Simulation summary

- SmMgPt in No. 189, neutral samarium-site vacancy, Sm-rich: DFT (r2SCAN) (remark: ends as Mg on Sm's site beside a vacancy of Mg) change of net moment without 4f moments 0.0 μB
- Tb2Pd2Pb in P4/mbm, neutral Pb vacancy, Pb-rich: DFT (r2SCAN) (remark: ends as Pd on Pb's site, 4.8 Å from a vacancy of Pd) change of net moment without 4f moments 0.0 μB
- Dy2Pd2Pb in No. 127, neutral lead-site vacancy, Pb-rich: DFT (r2SCAN) (remark: ends as Pd on Pb's site, 4.8 Å from a vacancy of Pd) change of net moment without 4f moments 0.0 μB